DFT results

According to MACE-MPA-0 (machine-learned potential), FeCo4Zn2Sn (P4/mmm) (remark: without LO-TO splitting) has a top optical phonon of 245 cm-1.
At the SCAN+rVV10 level, cubic VNi7 (Fm-3m) (remark: doubtful) shows a density of states within about 0.2 eV of the Fermi level of 0.880 states/eV per atom, a spin polarisation near the Fermi level of -78.37 % and a largest spin moment on one atom of 0.962 μB.
At the WC level, tetragonal K2MnCl4Br2 (I4/mmm) ([001] axis strained uniaxially by +2.4%) shows a calculated band gap of 0.68 eV.
According to PBEsol+SOC, Mo3Pd2 (I4/mmm) has a volume of 14.9 Å³/atom.
According to HSE06, monoclinic Mn3Cu5 (P2/m) has a density of states within about 0.4 eV of the Fermi level of 0.291 states/eV per atom and a largest spin moment on one atom of 4.140 μB.
At the rVV10 level, monoclinic C12F8N4O2 (C2/m) shows an energy of formation of -0.52 eV/atom.
At the r2SCAN+D3(BJ) level, tetragonal RuO4 (I-42m) shows a shear modulus (Hill average) of 10.50 GPa, a Young's modulus (Hill average) of 25.45 GPa, an elastic constant C11 of 30.26 GPa, an elastic constant C12 of 1.58 GPa and an elastic constant C13 of 10.43 GPa.
According to r²SCAN, B2 VRu (Pm-3m) (started as P4/mmm) has a density of states within about 0.2 eV of the Fermi level of 1.568 states/eV per atom, a mean Fermi velocity of 3.179 10⁵ m/s, a shear modulus (Hill average) of 86.80 GPa, a Young's modulus (Hill average) of 235.4 GPa, an elastic constant C11 of 361.9 GPa and an elastic constant C12 of 228.3 GPa.